DD-RSH-CAM run on ordered Ga0.75Al0.25P (space group P-43m, no. 215), Ru_Ga defect, an ordered alloy finished: distance from the Ru atom to its nearest neighbour, P (charge -2) = 2.33 Å, displacement of the Ru atom from the lattice site (charge -2) = 0.01 Å